t-ZrO<sub>2</sub>:Gd (P42/nmc) with 6.25% Gd on the cation sublattice and 1.56% charge-compensating V_O on the O sublattice, clamped to the polar phase's (001) plane at +1% biaxial strain, in its own lowest orientation, one quasi-random Zr30Gd2O63 cell; r2SCAN+rVV10; mean Born dynamical charge of Gd: 4.05 e; mean Born dynamical charge of Zr: 5.38 e; mean Born dynamical charge of O: -2.69 e
polar orthorhombic (Pca21) HfO<sub>2</sub> with Gd on 6.25% of the cation sites and compensating vacancies on 1.56% of the O sites, (001) film at +3% biaxial strain, one quasi-random Hf30Gd2O63 cell; r2SCAN+rVV10; mean Born dynamical charge of Gd: 3.98 e; mean Born dynamical charge of Hf: 5.17 e; mean Born dynamical charge of O: -2.59 e
dual cation-doped m-Hf<sub>0.5</sub>Zr<sub>0.5</sub>O<sub>2</sub> (P21/c) with Gd on 6.25% and Sc on 6.25% of cation sites and charge-compensating vacancies on 3.12% of O sites, stress-free, one quasi-random Hf14Zr14Gd2Sc2O62 cell; r2SCAN+rVV10; mean Born dynamical charge of Gd: 3.94 e; mean Born dynamical charge of Hf: 5.11 e; mean Born dynamical charge of Zr: 5.18 e; mean Born dynamical charge of Sc: 3.93 e; mean Born dynamical charge of O: -2.58 e
monoclinic (P21/c) Hf0.5Zr0.5O2 with Gd on 6.25% of the cation sites and compensating vacancies on 1.56% of the O sites, clamped to the polar phase's (001) plane at +2% biaxial strain, in its own lowest orientation, one quasi-random Hf15Zr15Gd2O63 cell; r2SCAN+rVV10; mean Born dynamical charge of Gd: 3.96 e; mean Born dynamical charge of Hf: 5.14 e; mean Born dynamical charge of Zr: 5.23 e; mean Born dynamical charge of O: -2.60 e
P21/c Hf<sub>0.5</sub>Zr<sub>0.5</sub>O<sub>2</sub> with 12.5% of the cations replaced by Gd, charge-balanced by O vacancies at 3.12% site concentration, clamped to the polar phase's (111) plane at +2% biaxial strain, in its own lowest orientation, one quasi-random Hf14Zr14Gd4O62 cell; r2SCAN+rVV10; mean Born dynamical charge of Gd: 4.01 e; mean Born dynamical charge of Hf: 5.14 e; mean Born dynamical charge of Zr: 5.20 e; mean Born dynamical charge of O: -2.59 e
tetragonal (P42/nmc) ZrO2 with Gd on 12.5% of the cation sites and compensating vacancies on 3.12% of the O sites, stress-free, one quasi-random Zr28Gd4O62 cell; r2SCAN+rVV10 (remark: the cell is held, and may deform if free); mean Born dynamical charge of Gd: 4.06 e; mean Born dynamical charge of Zr: 5.39 e; mean Born dynamical charge of O: -2.70 e
polar orthorhombic (Pca21) Hf0.5Zr0.5O2 with Gd on 6.25% of the cation sites and compensating vacancies on 1.56% of the O sites, stress-free, one quasi-random Hf15Zr15Gd2O63 cell; r2SCAN+rVV10; mean Born dynamical charge of Gd: 4.03 e; mean Born dynamical charge of Hf: 5.22 e; mean Born dynamical charge of Zr: 5.29 e; mean Born dynamical charge of O: -2.63 e
(Gd, Nb) co-doped monoclinic ZrO<sub>2</sub> (P21/c) with 6.25% Gd and 6.25% Nb on the cation sites, stress-free, one quasi-random Zr28Gd2Nb2O64 cell; r2SCAN+rVV10; mean Born dynamical charge of Gd: 4.04 e; mean Born dynamical charge of Zr: 5.33 e; mean Born dynamical charge of Nb: 6.31 e; mean Born dynamical charge of O: -2.65 e
HfO<sub>2</sub> in the polar orthorhombic Pca2_1 structure with Gd replacing 12.5% and Ce replacing 6.25% of the cations, charge-balanced by vacancies on 3.12% of the O sites, stress-free, one quasi-random Hf26Gd4Ce2O62 cell; r2SCAN+rVV10 (remark: the polar phase is strongly distorted); mean Born dynamical charge of Gd: 4.00 e; mean Born dynamical charge of Hf: 5.21 e; mean Born dynamical charge of Ce: 5.26 e; mean Born dynamical charge of O: -2.61 e
gadolinium–titanium co-doped tetragonal Hf<sub>0.5</sub>Zr<sub>0.5</sub>O<sub>2</sub> (P42/nmc), on 12.5% and 6.25% of cation sites respectively, with 3.12% of O sites vacant as compensation, stress-free, one quasi-random Hf13Zr13Gd4Ti2O62 cell; r2SCAN+rVV10 (remark: the tetragonal cell is distorted, and is tetragonal only on average); mean Born dynamical charge of Gd: 4.04 e; mean Born dynamical charge of Hf: 5.26 e; mean Born dynamical charge of Zr: 5.37 e; mean Born dynamical charge of Ti: 4.61 e; mean Born dynamical charge of O: -2.64 e